Relaxed structures from a DFT study of C on Si's site next to Pt on Si's site in Si (Fd-3m)

They can include metastable forms and reference structures, such as a clean host or a free molecule. Learned potentials proposed many of the starting structures, and made any amorphous part.

A periodic cell (CPtSi254), relaxed in r2SCAN:
256
Lattice="-10.8885 10.8885 10.8885 10.8885 -10.8885 10.8885 10.8885 10.8885 -10.8885" pbc="T T T"
Si 9.528 6.801 -6.803
Si 14.967 6.801 -6.803
Si 6.808 9.526 -6.802
Si 12.251 9.523 -6.806
Si 9.528 12.243 -6.808
Si 6.82 14.952 -6.79
Si 10.891 5.444 -5.435
Si 8.172 8.165 -5.437
Si 10.888 10.885 -5.449
Si 8.175 13.594 -5.435
Si 6.807 6.801 -4.081
Si 12.254 6.811 -4.069
Si 9.538 9.527 -4.072
Si 6.801 12.243 -4.082
Si 14.966 4.121 -4.046
Si 10.893 2.733 -2.717
Si 16.332 2.75 -2.698
Si 8.175 5.444 -2.719
Si 13.622 5.505 -2.66
Si 5.443 8.163 -2.723
Si 10.91 8.175 -2.7
Si 8.161 10.885 -2.722
Si 5.445 13.618 -2.729
Si 9.527 1.365 -1.368
Si 14.971 1.367 -1.359
Si 6.808 4.071 -1.378
Si 12.257 4.102 -1.353
Si 4.08 6.792 -1.374
Si 9.541 6.811 -1.356
Si 6.804 9.523 -1.358
Si 4.08 12.254 -1.365
Si 9.513 12.257 -1.368
Si 6.801 14.97 -1.354
Si 5.448 0.007 0
Si 10.886 0.004 -0.002
Si 2.719 2.724 -0.004
Si 8.187 2.742 -0.001
Si 13.613 2.73 0.003
Si 5.446 5.435 -0.011
Si 10.95 5.505 0.013
Si 2.721 8.162 -0.007
Si 8.171 8.167 0.003
Si 5.443 10.89 -0.001
Si 2.718 13.612 -0.002
Si 8.161 13.611 0.004
Si 5.44 16.334 0.002
Si 2.715 19.05 0
Si 4.082 -1.361 1.36
Si 9.528 -1.358 1.363
Si 14.971 -1.359 1.361
Si 1.356 1.365 1.359
Si 6.818 1.374 1.359
Si 12.25 1.367 1.361
Si 17.691 1.362 1.36
Si 4.085 4.082 1.358
Si 9.563 4.121 1.357
Si 14.975 4.093 1.365
Si 1.359 6.807 1.36
Si 6.807 6.801 1.357
Si 12.341 6.91 1.355
Si 4.081 9.528 1.361
Si 9.536 9.531 1.357
Si 1.354 12.248 1.361
Si 6.804 12.247 1.366
Si 4.079 14.971 1.363
Si 1.348 17.68 1.359
Si 5.444 -2.723 2.724
Si 10.887 -2.721 2.726
Si 16.333 -2.723 2.723
Si 2.72 0.002 2.722
Si 8.175 0.011 2.725
Si 13.603 0 2.727
Si 19.052 -0.002 2.718
Si -0.008 2.73 2.724
Si 5.447 2.723 2.722
Si 10.912 2.75 2.722
Si 16.335 2.726 2.725
Si 2.723 5.446 2.718
Si 8.171 5.446 2.723
Si 13.674 5.514 2.714
Si -0.004 8.164 2.725
Si 5.445 8.166 2.723
Si 10.9 8.169 2.72
Si 2.721 10.895 2.727
Si 8.171 10.886 2.722
Si -0.028 13.587 2.722
Si 5.443 13.611 2.726
Si -2.724 16.327 2.723
Si 2.71 16.324 2.725
Si -0.001 19.051 2.722
Si -2.737 5.459 2.753
Si 9.528 -4.085 4.087
Si 14.967 -4.085 4.088
Si 6.809 -1.357 4.086
Si 12.236 -1.358 4.097
Si 4.087 1.359 4.083
Si 9.539 1.378 4.087
Si 14.97 1.362 4.081
Si 1.367 4.082 4.08
Si 6.809 4.082 4.086
Si 12.287 4.126 4.077
Si -1.342 6.79 4.099
Si 4.084 6.802 4.086
Si 9.533 6.811 4.078
Si 1.359 9.529 4.081
Si 6.807 9.532 4.088
Si -1.405 12.212 4.077
Si 4.08 12.262 4.097
Si 1.343 14.959 4.087
Si 2.724 -2.722 5.45
Si 5.443 -0.003 5.45
Si 16.328 -0.002 5.443
Si 2.725 2.722 5.44
Si 13.613 2.733 5.439
Si -5.415 5.459 5.43
Si 10.896 5.451 5.438
Si -2.737 8.136 5.43
Si 2.723 8.17 5.443
Si 8.171 8.166 5.443
Si -0.011 10.885 5.439
Si -2.729 13.603 5.438
Si -5.444 16.327 5.443
Si 5.444 -5.443 5.45
Si 8.164 -2.723 5.45
Si 13.599 -2.724 5.453
Si 10.868 0.001 5.466
Si 8.166 2.719 5.453
Si 0.016 5.435 5.453
Si 5.445 5.438 5.451
Si 5.446 10.9 5.453
Si 2.72 13.63 5.466
Si 9.525 -6.803 6.811
Si 6.799 -4.078 6.812
Si 12.232 -4.087 6.818
Si 4.079 -1.357 6.815
Si 9.489 -1.356 6.842
Si 14.968 -1.363 6.807
Si 1.353 1.368 6.792
Si 6.799 1.356 6.82
Si 12.245 1.368 6.806
Si -1.359 4.081 6.808
Si 4.083 4.072 6.817
Si 9.532 4.085 6.804
Si 14.975 4.098 6.791
Si -4.069 6.79 6.825
Si 1.367 6.809 6.807
Si 6.809 6.803 6.807
Si 12.287 6.811 6.763
Si -1.376 9.523 6.791
Si 4.085 9.531 6.807
Si 9.563 9.532 6.768
Si -4.09 12.212 6.763
Si 1.354 12.254 6.806
Si 6.808 12.267 6.818
Si -1.363 14.966 6.804
Si 13.609 -5.466 8.147
Si 10.912 8.167 8.139
Si 8.187 10.89 8.147
Si -5.445 13.587 8.139
Si 8.159 -5.438 8.175
Si 5.441 -2.72 8.179
Si 10.86 -2.722 8.191
Si 2.705 0.017 8.156
Si 8.105 -0.012 8.228
Si 13.606 0.002 8.165
Si -0.002 2.724 8.165
Si 5.435 2.7 8.189
Si 10.877 2.717 8.172
Si -2.714 5.435 8.183
Si 2.725 5.449 8.166
Si 8.166 5.435 8.169
Si 13.613 5.449 8.156
Si -5.442 8.164 8.163
Si -0.008 8.165 8.159
Si 5.447 8.167 8.166
Si -2.728 10.885 8.156
Si 2.719 10.892 8.165
Si 9.527 -9.521 9.523
Si 12.242 -6.805 9.523
Si 12.243 -1.361 9.529
Si 9.508 1.353 9.536
Si 1.353 4.097 9.521
Si 6.799 4.069 9.533
Si 12.245 4.083 9.521
Si -6.807 6.807 9.527
Si -1.36 6.809 9.535
Si 4.087 6.806 9.53
Si 9.539 6.802 9.51
Si -4.086 9.529 9.527
Si 1.356 9.53 9.524
Si 6.818 9.53 9.515
Si -6.806 12.248 9.522
Si 6.799 -6.762 9.565
Si 9.484 -4.077 9.565
Si 4.076 -3.978 9.62
Si 6.7 -1.355 9.62
Si 1.384 -1.338 9.552
Si 4.06 1.337 9.552
Si 10.886 -10.886 10.885
Si 8.161 -8.156 10.892
Si 10.877 -5.439 10.892
Si -0.012 0.017 10.872
Si 10.88 -0.003 10.892
Si 2.705 2.733 10.872
Si 8.105 2.66 10.901
Si -0.001 5.449 10.893
Si 5.443 5.439 10.891
Si 10.868 5.423 10.887
Si -2.724 8.17 10.891
Si 2.72 8.167 10.887
Si 8.175 8.164 10.878
Si 5.448 10.889 10.882
Si 5.436 -5.375 10.953
Si 8.096 -2.714 10.953
Si 2.869 -2.458 11.037
Si 5.179 -0.148 11.037
C 3.927 -1.205 12.094
Si 1.384 1.337 12.227
Si 6.7 1.269 12.244
Si 9.489 4.047 12.245
Si 4.079 4.074 12.246
Si 6.809 6.803 12.246
Si 9.528 9.525 12.246
Si 9.512 -6.791 12.254
Si 9.517 -1.365 12.254
Si -1.35 4.072 12.25
Si -4.081 6.802 12.252
Si 1.363 6.806 12.254
Si 6.722 -4.001 12.428
Pt 5.177 -2.456 13.345
Si 2.869 -0.148 13.347
Si 8.096 -0.064 13.603
Si 0.021 2.7 13.602
Si 5.441 2.71 13.608
Si -2.716 5.438 13.613
Si 2.724 5.439 13.611
Si 4.261 -4.001 14.89
Si 6.722 -1.539 14.89
Si 1.453 -1.355 14.867
Si 4.076 1.269 14.867
Si -1.348 1.356 14.966
Si -4.081 4.082 14.976
Si 1.365 4.069 14.966
Si 6.799 4.077 14.966
Si 2.785 -2.714 16.264
Si 5.436 -0.064 16.264
Si 0.061 -0.012 16.272
Si -2.714 2.719 16.333
Si 2.734 2.66 16.272
Si 0.002 5.435 16.333
Si 4.087 -1.365 17.684
Si 1.369 1.353 17.676
Si 4.078 4.047 17.656
Si 2.725 -0.003 19.047
Si 0.004 2.717 19.044
Si 1.362 -1.361 20.41
